formula  space group  theory  result
monoclinic gallium indium oxide GaInO3  P2/m, no. 10  r2SCAN  formation energy from the elements -1.69 eV per atom
tetragonal zirconium nickel antimonide ZrNi2Sb2  I4/mmm, no. 139  r2SCAN  electronic DOS in a window of about ±0.2 eV centered on the Fermi energy 0.506 states/eV per atom